Simulation summary

Q: What does r²SCAN+rVV10 with HSE06 band edges give for a SnF4 (001) (I4/mmm)/CdS (100) (F-43m) stack?
A: The valence band discontinuity ΔE_v (positive if higher in the film) is -2.99 eV and the conduction band discontinuity ΔE_c (positive if higher in the film) is 0.447 eV.

Q: What does r²SCAN+rVV10 with HSE06 band edges give for P63mc AlN(11-20) on I-42d CuBS2(101)?
A: The valence band discontinuity ΔE_v (positive if higher in the film) is -1.66 eV and the conduction band discontinuity ΔE_c (positive if higher in the film) is 1.25 eV.

Q: What does r²SCAN+rVV10 with HSE06 band edges give for a MgI2 (0001) (P-3m1)/MgCl2 (0001) (P-3m1) stack?
A: The valence band discontinuity ΔE_v (positive if higher in the film) is 2.26 eV and the conduction band discontinuity ΔE_c (positive if higher in the film) is -0.603 eV.

Q: What does r²SCAN+rVV10 with HSE06 band edges give for a NaCl (100) (Fm-3m)/SrP (10-10) (P-62m) stack?
A: The valence band discontinuity ΔE_v (positive if higher in the film) is -5.12 eV and the conduction band discontinuity ΔE_c (positive if higher in the film) is 0.425 eV.

Q: What does r²SCAN+rVV10 with HSE06 band edges give for P42/mnm MgF2(100) on F-43m AlAs(100)?
A: The valence band discontinuity ΔE_v (positive if higher in the film) is -6.42 eV and the conduction band discontinuity ΔE_c (positive if higher in the film) is 1.23 eV.

Q: What does r²SCAN+rVV10 with HSE06 band edges give for a HfS3 (001) (P21/m)/AlInP2 (100) (P-4m2) [zincblende (110)] stack?
A: The valence band discontinuity ΔE_v (positive if higher in the film) is -0.556 eV and the conduction band discontinuity ΔE_c (positive if higher in the film) is -0.805 eV.

Q: What does r²SCAN+rVV10 with HSE06 band edges give for Fm-3m SrF2(110) on I41/a BaMoO4(001)?
A: The valence band discontinuity ΔE_v (positive if higher in the film) is -1.64 eV and the conduction band discontinuity ΔE_c (positive if higher in the film) is 1.91 eV.

Task: estimate the r²SCAN+rVV10 with HSE06 band edges result for P42/mnm SnO2(110) on P-421m BaS3(100), fit 2.
Answer: valence band discontinuity ΔE_v (positive if higher in the film) -2.11 eV and conduction band discontinuity ΔE_c (positive if higher in the film) -1.71 eV